Q: What does PET-OMAD-S (machine-learned potential) give for luzonite-type In0.25Ga0.75As?
A: The mean atomic volume is 24.1 Å³ per atom.

Task: estimate the PBE result for Zn4SnSiO8 (F-43m).
Answer: Voigt-Reuss-Hill Poisson ratio ν_VRH 0.383, isotropic aggregate VP 6.049 km s⁻¹, polycrystalline shear wave velocity 2.630 km s⁻¹ and elastic Debye temperature θD 396.5 K

Task: estimate the PBEsol result for ordered HfGe0.5Si0.5O4 (I-4m2).
Answer: B0 220 GPa

Task: estimate the GFN1-xTB (tight binding) result for NbWS4 (P-6m2) (at 1 GPa).
Answer: mean atomic volume 16.5 Å³ per atom

Task: estimate the LDA result for Cd6S3SeTe2 (Pmm2).
Answer: heat of formation -0.52 eV/atom

Q: What does PBEsol give for YBi2O4Cl (P4/mmm) (+1.5% uniaxial strain along [001])?
A: The directionally averaged hole effective mass (harmonic mean) is 0.922 m_0, the E(ε) − E(0) is 1.014 meV per atom and the uniaxial tensile stress (negative in compression) is 1.301 GPa.

Task: estimate the PBE result for TiRuIrAl (P4mm) (+1.2% biaxial strain in the (110) plane).
Answer: E(ε) − E(0) 5.179 meV per atom and average in-plane normal stress (+ tensile, − compressive) 4.841 GPa

Task: estimate the PW91 result for Li2Pd (R3m).
Answer: mean density of states in a window of roughly ±0.2 eV centred on EF 0.327 states/eV per atom and average Fermi velocity 7.848 10⁵ m/s

Task: estimate the PBE+D3(BJ) result for ordered Mo0.5W0.5S2 (P-6m2) (+1% biaxial strain in the (0001) plane).
Answer: E(ε) − E(0) 2.906 meV per atom and average in-plane normal stress (+ tensile, − compressive) 2.829 GPa

Task: estimate the PBEsol result for MoPt2Si3 (Pmc21) (-1% uniaxial strain along [001]).
Answer: calculated E_gap 0.00 eV

Task: estimate the PBEsol result for ScGaAlN3 (I4mm) (-2% biaxial strain in the (001) plane).
Answer: lowest Γ-point phonon frequency excluding acoustic modes (imaginary reported as negative) 160.8 cm⁻¹

Q: What does PET-OMat-S (machine-learned potential) give for ordered In0.5Ga0.25Al0.25N (Cm) (+0.75% uniaxial strain along [100])?
A: The mean atomic volume is 13.6 Å³ per atom.